Sr2NiN2 (space group I4/mmm), at 600 K; r2SCAN meta-GGA; 3rd-order/2nd-order force ratio in percent for thermal displacements with classical statistics 27; percentage contribution of four-phonon processes to the scattering of heat-carrying phonons 16; coherence contribution to lattice thermal conductivity in percent 5